Simulation summary

LDA gives As4In5Sb in R3m an E_f of -0.17 eV atom⁻¹. DD-RSH-CAM gives PtS2SeSn in C2/m a theoretical VBM–CBM gap of 1.86 eV.